BaLaRu2O6 (space group P4/mmm) by PET-OMat-S (machine-learned potential) => elastic stiffness constant C44 53.03 GPa, isotropic Poisson ratio (VRH) 0.338, polycrystalline P-wave velocity 5.731 km/s, polycrystalline transverse sound velocity 2.838 km/s, θD from elastic constants 403.8 K
InAu3O6 (space group P-1) by MACE-MPA-0+D3(BJ) (machine-learned potential) => bulk modulus 86 GPa